First-principles data

Within DD-PBE0 on HSE06 geometries, a cobalt interstitial defect complexed with a substitutional boron impurity in diamond cubic elemental silicon (charge 0, spin 1, about C3v symmetry, nucleus: Si with 4 Si at 2.36 to 2.39 Å and 1 Co at 2.79 Å, 2.79 Å from the atom with the most spin, mean of 3 alike) (remark: the isotropic part lacks core polarization) is found to have an isotropic ²⁹Si hyperfine coupling a of -12.5 MHz and an axial ²⁹Si hyperfine coupling b (A∥ = a + 2b) of -1.41 MHz.